ordered Mg$_{0.5}$Cd$_{0.5}$Sc (Fm$\bar{3}$m), on the lattice of MgSc2In | TPSS | density of states within about 0.2 eV of the Fermi energy 1.084 states/eV per atom | mean Fermi speed 2.375 10⁵ m/s
Si2Ge3C (Imm2), +0.5% biaxial strain in the (001) plane | r²SCAN | lowest ω$_{opt}$(Γ) (< 0 if imaginary) 107.3 cm⁻¹
scheelite-type barium tungstate (I4$_1$/a) | sX-LDA | calculated energy band gap 6.1 eV
N$_3$SrTi$_2$ (Immm) | MACE-MPA-0 (machine-learned potential) | B$_0$ 134 GPa
Pb$_3$S$_2$Se (C2/c) | PET-OMat-S (machine-learned potential) (remark: without LO-TO splitting) | highest phonon wavenumber at q = 0 (without LO–TO splitting) 200 cm⁻¹
Ba$_5$P$_4$ (Cmce), +1.5% biaxial strain in the (001) plane | PBEsol (remark: doubtful) | one-third of the trace of the high-frequency dielectric tensor 10.05 | long-wavelength refractive index n$_∞$ averaged over polarisation directions 3.170
MgPt$_2$Sc$_3$ (P4/mmm) | HSE06 | B$_0$ 90 GPa
Cd$_7$Se$_6$Te (R3m) | PBEsol (remark: without LO-TO splitting) | highest phonon wavenumber at q = 0 (without LO–TO splitting) 195 cm⁻¹